[RPBE on rescaled r²SCAN geometries] Ti2AlN (P63/mmc), F at a vacancy trap on the N sublattice (remark: not checked against measurements): log10 of the vacancy concentration per host atom required to trap 50% of the F at 100 °C = -12.0, log10 of the vacancy concentration per host atom required to trap 50% of the F at 400 °C = -6.8, log10 of the vacancy concentration per host atom required to trap 50% of the F at 800 °C = -4.4
[rev-vdW-DF2 on r²SCAN+rVV10 geometries] amorphous Y2O3, reaction Y-O + H2 → Y-H + H-O of one molecule with one Y-O bond, at one 2.32 Å bond picked for a low transition state, with the attacked Y bonded to 6 O, and the leaving O to 3 Y at angles of 96° and 131° to the bond (remark: barely checked against measurements; a learned potential made the glass; other bonds change too; probably about 0.2 eV too low, to judge by coupled cluster on molecules; the search is unsure in glasses with a metal; includes the molecule's move from another atom, where it may react more easily): activation energy relative to the molecule's lowest-energy state next to the bond = 0.11 eV
[r²SCAN] non-crystalline In-Ga oxide of metal composition In:Ga = 1:5, O atom (bonded to 1 In and 2 Ga at 1.86 to 2.07 Å), pristine, quenched model 4 (remark: such values missed their lab check; a learned potential made the glass): ¹⁷O quadrupole coupling constant (C_Q) = 5.62 MHz, quadrupolar asymmetry parameter η_Q = 0.48
[HSE06 on r²SCAN geometries] non-crystalline Ga-Zn oxide of metal composition Ga:Zn = 1:5, O atom (bonded to 4 Zn at 1.96 to 2.03 Å), pristine, quenched model 4 (remark: such values missed their lab check; a learned potential made the glass): ¹⁷O quadrupole coupling constant (C_Q) = 3.54 MHz